boron nitride in Fmm2, (010) plane strained biaxially by +2.4%, remaining dimensions unchanged by r2SCAN+rVV10 => strain-induced change in total energy 33.48 meV/atom, average in-plane stress (tensile positive) 24.11 GPa
Ti3NbSi8 in Pmm2, +1% strain applied along the [100] axis by GGA-PBEsol => strain-induced change in total energy 0.890 meV/atom, uniaxial stress (tension positive) 2.244 GPa
GeBi3SbTe7 in P3m1, (0001) in-plane biaxial strain of -1.5% by rev-vdW-DF2 => strain-induced change in total energy 3.411 meV/atom, average in-plane stress (tensile positive) -1.038 GPa
NbTaAl2O8 in Cm, (010) plane strained biaxially by +2.4%, remaining dimensions unchanged by GGA-PBE => strain-induced change in total energy 16.52 meV/atom, average in-plane stress (tensile positive) 8.824 GPa
hexagonal diamond elemental silicon in P63/mmc, +1% [1-100] uniaxial strain, lateral dimensions fixed by SCC-DFTB (tight binding) => strain-induced change in total energy 1.167 meV/atom, uniaxial stress (tension positive) 1.824 GPa
wolframite-type ScTaO4 in P2/c, -0.5% uniaxial strain along [100] by PET-OMat-S (machine-learned potential) => strain-induced change in total energy 0.144 meV/atom, uniaxial stress (tension positive) -0.779 GPa
Rb4NCl in C2/m, (001) in-plane biaxial strain of -1.2% by LDA => strain-induced change in total energy 0.397 meV/atom, average in-plane stress (tensile positive) -0.142 GPa
Pt3Ni5Si4 in P3m1, +2.25% biaxial strain in the (10-10) plane, other dimensions held by PET-OMat-S (machine-learned potential) => strain-induced change in total energy 13.03 meV/atom, average in-plane stress (tensile positive) 6.776 GPa
cubic diamond (carbon), (001) in-plane biaxial strain of +1.5% by r2SCAN+D3(BJ)-ATM => strain-induced change in total energy 9.300 meV/atom, average in-plane stress (tensile positive) 17.21 GPa
WMoTe4, sheet, +0.8% biaxial strain in its plane by Stillinger-Weber (force field) => strain-induced change in total energy 1.514 meV/atom, mean normal membrane stress (tension positive) 0.812 N/m
LuInGa2O6 in P-3m1, -3% biaxial strain in the (0001) plane, other dimensions held by PET-OMat-S (machine-learned potential) => strain-induced change in total energy 28.03 meV/atom, average in-plane stress (tensile positive) -13.36 GPa
Zr2HfS3Se3 in P3m1, -3% strain applied along the [11-20] axis by PET-MAD-S 1.6+D3(BJ) (machine-learned potential) => strain-induced change in total energy 8.481 meV/atom, uniaxial stress (tension positive) -3.808 GPa
ZrTiO4 in Cmmm, -1.6% biaxial strain in the (100) plane by GGA-PBEsol => strain-induced change in total energy 10.55 meV/atom, average in-plane stress (tensile positive) -9.070 GPa
MgCdW2O6 in Pmn21, -3.6% biaxial strain in the (010) plane by PET-OMAD-S (machine-learned potential) => strain-induced change in total energy 24.37 meV/atom, average in-plane stress (tensile positive) -10.30 GPa
WGeSiO6 in P2, -1% biaxial strain in the (001) plane by PET-MAD-S 1.6 (machine-learned potential) => strain-induced change in total energy 1.471 meV/atom, average in-plane stress (tensile positive) -1.472 GPa
SnSi11 in C222, (001) in-plane biaxial strain of +0.75% by PET-MAD-S 1.6 (machine-learned potential) => strain-induced change in total energy 0.978 meV/atom, average in-plane stress (tensile positive) 1.276 GPa